Calculated properties

Task: estimate the HSE06 result for Ti replacing In (Ti_In) in delafossite AgInO2 (1 in 7).
Answer: computed widest gap near the Fermi level 1.689 eV and computed gap between filled and empty levels 0.000 eV
Measurements on undoped AgInO2 (R-3m) find a band gap of 2.0 eV.

Task: estimate the HSE06 result for a neutral Ti self-interstitial (Ti_i) in In2TiO5 in Cmcm (32-atom cell).
Answer: largest shift of a host atom 1.317 Å

Task: estimate the mBEEF result for a 2D form of CoO8Cl2 in R-3 (1 layer).
Answer: ionization energy 8.2 eV

Task: estimate the r2SCAN result for the (111) surface of EuTl3 in Pm-3m (8.2 Å film) (remark: doubtful).
Answer: density of states within about 0.2 eV of the Fermi level 0.963 states/eV per atom

Q: What does HSE06 give for Ca2Pt2Pd2P3(100) surface in I-4m2 (4.1 Å film) (remark: doubtful: it includes the strain energy of another functional's geometry)?
A: The surface energy is 1.3 J/m2.

Q: What does SevenNet-l3i5 (machine-learned potential) give for Bi replacing Te (Bi_Te) (next to 3 Ba, 2 Ca and 1 Sr) in Ba2SrCaTe4 in P2/m (1 in 16)?
A: The substitution energy is 2.3 eV.

Task: estimate the LDA result for a neutral Ge-site vacancy (V_Ge) (site 2 of 3) in SnGe3SeTe3 in R3m (32-atom cell, from the pure elements) (remark: doubtful: it includes the strain energy of another functional's geometry).
Answer: defect formation energy 0.7 eV

Q: What does r2SCAN give for neutral antisite Ir on the Hf sublattice (Ir_Hf) in Hf4FeIr3 in I4/mmm (32-atom cell) (remark: doubtful)?
A: The net spin moment of the cell is 7.297 μB.

Q: What does PBEsol give for a neutral Sb-site vacancy (V_Sb) (site 1 of 2) in a sheet of Sb3Se4 (28-atom cell) (remark: doubtful)?
A: The work function is 5.2 eV.

Task: estimate the MS-PBEl result for Si substituting for Ge (8-fold site) in Ca5Ge3 in I4/mcm (1 in 12).
Answer: density of states within about 0.4 eV of the Fermi level 0.491 states/eV per atom

Q: What does HSE06 give for CoAlCl6 in C2 (remark: doubtful: it includes the strain energy of another functional's geometry)?
A: The energy of formation is -1.2 eV/atom.

Q: What does HSE12s give for Pd replacing Ni (Pd_Ni) (site 1 of 2) in Ni3Al2 in Fdd2 (1 in 18)?
A: The density of states within about 0.4 eV of the Fermi level is 0.357 states/eV per atom.